Computed values

formula	system	method	remark	substrate workfunction (WF) before SAM deposition [eV]
clean Al(111)	ordered monolayer of the carboxylic acid C9H18O2 (R-COOH → RCOO* + ½ H2, R = octyl), 4.84 molecules/nm², 1 per cell	rev-vdW-DF2	not checked against measurements	4.30